First-principles data

Formula  Symmetry  Method  Remark  ΔH_mix relative to Ti6Ga2Se (Fm-3m) and Ti6In2Se (Fm-3m) [meV per atom]
Ti6InGaSe  F-43m  WC  doubtful: it includes the strain energy of another functional's geometry  5.238